Within rSCAN, MgGeSSe in R3m (remark: doubtful: it includes the strain energy of another functional's geometry) is found to have a formation energy from the elements of -0.8 eV per atom.

hexagonal ordered InGa₀.₅Al₀.₅O₃ in P-6m2 was studied in PBE, where its formation energy from the elements equals -2.0 eV per atom.

Within PBEsol, Sn3Pb3Si2 in Pmm2 is found to have a formation energy from the elements of 0.3 eV per atom.

Within PBE, orthorhombic AlCuAg in Imm2 is found to have a formation energy from the elements of -0.1 eV per atom.

Within LDA, tetragonal ZrAl₂MgO₆ in P4/mmm (remark: doubtful: it includes the strain energy of another functional's geometry) is found to have a formation energy from the elements of -3.1 eV per atom.

tetragonal ZnSn₂CuO₄ in P4/nmm was studied in r²SCAN+D3(BJ), where its formation energy from the elements equals -1.1 eV per atom.

Within LDA, trigonal ordered SnS₀.₇₅SeTe₀.₂₅ in P3m1 (remark: doubtful: it includes the strain energy of another functional's geometry) is found to have a formation energy from the elements of -0.2 eV per atom.

Within SevenNet-l3i5+D3(BJ) (machine-learned potential), trigonal ordered In₀.₅Ga₀.₅As in P3m1 is found to have a formation energy from the elements of -0.2 eV per atom.

orthorhombic NiPtCoRu in Pmm2 was studied in PBEsol, where its formation energy from the elements equals 0.0 eV per atom.

trigonal Pb₂SnCGe₂ in P3m1 was studied in r2SCAN (remark: doubtful: it includes the strain energy of another functional's geometry), where its formation energy from the elements equals 0.8 eV per atom.

Within r²SCAN+rVV10, orthorhombic ordered W₀.₂₅Mo₀.₇₅O₂ in Pmm2 is found to have a formation energy from the elements of -2.1 eV per atom.

rhombohedral Ti₂RuBiO₆ in R3 was studied in PBEsol, where its formation energy from the elements equals -2.0 eV per atom.